When a Zr atom (in a molecule with no bond to the surface; bonded to 3 N and 5 C) of intact adsorbed ZrCp(NMe2)3 on hydroxylated α-Al2O3(0001) surface with 15.3 bridging OH groups per nm² (coverage 0.73 per nm²) is calculated with r2SCAN+rVV10, the d_min(Zr–N) is 2.07 Å, the length of the longest zirconium–nitrogen bond is 2.11 Å, the d_min(Zr–C) is 2.52 Å, the length of the longest zirconium–carbon bond is 2.56 Å and the height relative to the topmost heavy atom of the surface before adsorption is 3.8 Å.